Calculated properties

Calculations on antimony on the tin site (site 2 of 2) in Sn4CaSe5 (Immm) (substituted fraction x = 1/12) with BEEF-vdW (remark: doubtful: the k-points may have missed a band edge, or a crossing of bands) yield a calculated largest energy gap near the Fermi level of 0.404 eV. Calculations on MoCo3Ni4 (I4/mmm) with r2SCAN yield a heat of formation of 0.04 eV atom⁻¹. With HSE06, we obtain for O substituting for F in RuAgF6 (P-31c) (8.33% O) (remark: doubtful) a calculated largest energy gap near the Fermi level of 1.951 eV. Calculations on indium on the zinc site (next to 4 Ag, 2 Al and 6 Zn) in AlZn5Ag2 (I4/mmm) (substituted fraction x = 1/20) with r2SCAN yield a substitution energy E_sub of 0.51 eV. With MACE-MPA-0 (machine-learned potential), we obtain for ZrNbRuC (P-6m2) a heat of formation of -0.43 eV atom⁻¹. Calculations on the (110) surface of Sc5RuPd4 (P4/mmm) (4.6 Å film) with HSE06 yield a calculated band gap of 0.00 eV. With r2SCAN, we obtain for the (010) face of In5N2P3 (Cm) (thickness t = 3.9 Å) a calculated lowest direct bandgap of 1.897 eV. Calculations on Zr4Mg3 (P63/m) with r2SCAN yield a DOS near EF (about ±0.4 eV) of 0.820 states/eV per atom.